First-principles data

We ran PBE on NaLiNb<sub>2</sub>O<sub>6</sub> in R3 and found that its energy of mixing from LiNbO3 and NaNbO3 in the R3c structure is 15.40 meV/atom.